aqueous [Ti(H3SiO4)(OH)2(H2O)3]⁺, distorted octahedral, singlet, ligand bound by 1 O, protonated at O ×3; ligand, in any protonation state: silicate; B3LYP-D4/C-PCM with no outer waters; d(Ti–O_ligand) 1.838 Å; min. bond length (Ti-OH) 1.810 Å; max. titanium–hydroxide bond length r(Ti–OH) 1.821 Å; shortest Ti–OH2 bond length 2.159 Å; longest Ti–OH2 bond length 2.208 Å